Simulation summary

1. wurtzite gallium nitride, (F_i + B_Ga) complex, charge 0, spin 1/2, about Cs symmetry, nucleus: Ga with 4 N at 1.90 to 1.94 Å, 1.9 Å from the atom with the most spin, mean of 2 alike: DD-PBE0 on HSE06 geometries (remark: the isotropic part lacks core polarization) isotropic hf interaction constant a of ⁶⁹Ga -54.8 MHz, axial hyperfine coupling constant b of ⁶⁹Ga (with A∥ = a + 2b) 0.91 MHz
2. monoclinic gallium oxide, (Li_Ga + Ca_Ga) complex, charge 0, spin 1/2, on the Ga site with 4 O at a mean 1.84 Å and the Ga site with 6 O at a mean 2.00 Å, about C1 symmetry, nucleus: Ga with 6 O at 1.92 to 2.18 Å, 2.18 Å from the atom with the most spin: PBEsol on HSE06 geometries (remark: the isotropic part lacks core polarization) isotropic hf interaction constant a of ⁶⁹Ga -14.7 MHz, axial hyperfine coupling constant b of ⁶⁹Ga (with A∥ = a + 2b) 0.91 MHz